First-principles data

According to PBEsol+DMFT, S substituting for Te (site 4 of 4) in Mo3VSe4Te4 (P3m1) (25% S) has a largest local d moment surviving at long times in the paramagnet of 0.676 μB and a largest instantaneous d-shell moment m_inst of 1.936 μB.
According to PBEsol+DMFT, YScMn2CSi2 (Cm) has a largest local d moment surviving at long times in the paramagnet of 0.862 μB, a largest instantaneous d-shell moment m_inst of 2.131 μB and a ratio of the quasiparticle effective mass to the band mass of 1.817.
According to PBEsol+DMFT, the (11-20) facet of CoW (R-3m) (d_slab = 4.0 Å) has a largest local d moment surviving at long times in the paramagnet of 0.725 μB, a largest instantaneous d-shell moment m_inst of 1.578 μB and a ratio of the quasiparticle effective mass to the band mass of 1.961.
At the PBEsol+DMFT level, the (001) facet of Ir2Fe (C2/m) (d_slab = 12.1 Å) (remark: not the ground state) shows a largest local d moment surviving at long times in the paramagnet of 2.447 μB and a largest instantaneous d-shell moment m_inst of 2.748 μB.
At the PBEsol+DMFT level, Sb_Ni (6-fold site) in Mo3Ni2O8 (P63mc) (1 of 4 replaced) shows a largest local d moment surviving at long times in the paramagnet of 1.893 μB and a largest instantaneous d-shell moment m_inst of 1.936 μB.
According to PBEsol+DMFT, the (100) facet of AlPd8Fe2 (C2/m) (d_slab = 6.6 Å) has a largest local d moment surviving at long times in the paramagnet of 3.115 μB and a largest instantaneous d-shell moment m_inst of 3.193 μB.
According to PBEsol+DMFT, Ni4BaO8 (R-3m) has a largest local d moment surviving at long times in the paramagnet of 1.729 μB and a largest instantaneous d-shell moment m_inst of 1.809 μB.
According to PBEsol+DMFT, a neutral Se vacancy (next to 3 V) in V3FeGaSe8 (R3m) (26-atom cell) has a largest local d moment surviving at long times in the paramagnet of 2.695 μB and a largest instantaneous d-shell moment m_inst of 2.910 μB.
According to PBEsol+DMFT, Ir4Rh4Zn4AlIn3 (P-43m) has a largest local d moment surviving at long times in the paramagnet of 0.050 μB, a largest instantaneous d-shell moment m_inst of 1.114 μB and a ratio of the quasiparticle effective mass to the band mass of 1.069.
At the PBEsol+DMFT level, a slab model of the (001) surface of CrHfP (~8 Å thick, outermost Hf replaced by Zr) shows a largest local d moment surviving at long times in the paramagnet of 0.457 μB, a largest instantaneous d-shell moment m_inst of 2.074 μB and a ratio of the quasiparticle effective mass to the band mass of 1.278.
According to PBEsol+DMFT, Co4La2Ge3P (P4mm) has a largest local d moment surviving at long times in the paramagnet of 0.416 μB and a largest instantaneous d-shell moment m_inst of 1.437 μB.
According to PBEsol+DMFT, KRuO3 (R-3m) has a largest local d moment surviving at long times in the paramagnet of 0.276 μB and a largest instantaneous d-shell moment m_inst of 1.615 μB.
According to PBEsol+DMFT, Pb_Co in L21 AlFeCo2 (1 of 16 replaced) has a largest local d moment surviving at long times in the paramagnet of 2.533 μB and a largest instantaneous d-shell moment m_inst of 2.750 μB.
At the PBEsol+DMFT level, Ir substituting for Ni in wolframite-type NiMoO4 (P2/c) (1 in 4) (remark: not the ground state) shows a largest local d moment surviving at long times in the paramagnet of 1.811 μB and a largest instantaneous d-shell moment m_inst of 1.874 μB.
At the PBEsol+DMFT level, RhBaF6 (R-3m) shows a largest local d moment surviving at long times in the paramagnet of 0.917 μB and a largest instantaneous d-shell moment m_inst of 1.350 μB.
According to PBEsol+DMFT, AlCo3Ti2 (Cmmm) has a largest local d moment surviving at long times in the paramagnet of 0.405 μB, a largest instantaneous d-shell moment m_inst of 1.602 μB and a ratio of the quasiparticle effective mass to the band mass of 1.639.
According to PBEsol+DMFT, Zn_Ni (site 1 of 2) in Ni3Pt5 (P4/mmm) (8.33% Zn-doped) has a largest local d moment surviving at long times in the paramagnet of 0.340 μB and a largest instantaneous d-shell moment m_inst of 1.044 μB.
At the PBEsol+DMFT level, RuAl5 (I4/mcm) shows a largest local d moment surviving at long times in the paramagnet of 0.046 μB and a largest instantaneous d-shell moment m_inst of 1.353 μB.
According to PBEsol+DMFT, neutral O_i in MnO2 (Pnnm) (24-atom simulation cell) has a largest local d moment surviving at long times in the paramagnet of 2.893 μB and a largest instantaneous d-shell moment m_inst of 3.095 μB.
According to PBEsol+DMFT, Mn substituting for Ti in ilmenite NiTiO3 (R-3) (25% Mn) (remark: not the ground state) has a largest local d moment surviving at long times in the paramagnet of 2.948 μB and a largest instantaneous d-shell moment m_inst of 3.135 μB.
At the PBEsol+DMFT level, a neutral O vacancy (site 2 of 3) in Sr3CaFe4O12 (P4/mmm) (40-atom cell) shows a largest local d moment surviving at long times in the paramagnet of 4.176 μB and a largest instantaneous d-shell moment m_inst of 4.272 μB.
At the PBEsol+DMFT level, Nb substituting for W in WMo2VTe8 (P-6m2) (1 in 4) shows a largest local d moment surviving at long times in the paramagnet of 0.793 μB and a largest instantaneous d-shell moment m_inst of 2.021 μB.
According to PBEsol+DMFT, Ni substituting for Co (next to 12 Co) in Ru2RhCo5 (P3m1) (20% Ni) has a largest local d moment surviving at long times in the paramagnet of 0.958 μB and a largest instantaneous d-shell moment m_inst of 1.693 μB.
According to PBEsol+DMFT, Co5Zr (F-43m) has a largest local d moment surviving at long times in the paramagnet of 1.534 μB and a largest instantaneous d-shell moment m_inst of 1.829 μB.
At the PBEsol+DMFT level, MnNaRb2F6 (I4/mmm) shows a largest local d moment surviving at long times in the paramagnet of 3.914 μB and a largest instantaneous d-shell moment m_inst of 3.962 μB.
According to PBEsol+DMFT, PVS4 (C2/m) has a largest local d moment surviving at long times in the paramagnet of 1.474 μB and a largest instantaneous d-shell moment m_inst of 2.193 μB.
At the PBEsol+DMFT level, Ni_Li (site 2 of 2) in Föppl-structure LiO (1 of 16 replaced) shows a largest local d moment surviving at long times in the paramagnet of 1.145 μB and a largest instantaneous d-shell moment m_inst of 1.437 μB.
According to PBEsol+DMFT, the (110) facet of RhNb8 (I4/mmm) (d_slab = 6.8 Å) has a largest local d moment surviving at long times in the paramagnet of 0.172 μB, a largest instantaneous d-shell moment m_inst of 1.785 μB and a ratio of the quasiparticle effective mass to the band mass of 1.141.
At the PBEsol+DMFT level, the (10-10) facet of NiPd2Sb6 (P-31m) (d_slab = 5.7 Å) shows a largest local d moment surviving at long times in the paramagnet of 0.042 μB, a largest instantaneous d-shell moment m_inst of 0.967 μB and a ratio of the quasiparticle effective mass to the band mass of 1.024.
According to PBEsol+DMFT, CrCl2I (Cmcm) (remark: not the ground state) has a largest local d moment surviving at long times in the paramagnet of 3.129 μB and a largest instantaneous d-shell moment m_inst of 3.306 μB.
At the PBEsol+DMFT level, Mn4Cr3 (I4/mmm) shows a largest local d moment surviving at long times in the paramagnet of 0.730 μB, a largest instantaneous d-shell moment m_inst of 2.111 μB and a ratio of the quasiparticle effective mass to the band mass of 1.612.
At the PBEsol+DMFT level, Ni2PtFe9 (P4/mmm) shows a largest local d moment surviving at long times in the paramagnet of 2.154 μB and a largest instantaneous d-shell moment m_inst of 2.543 μB.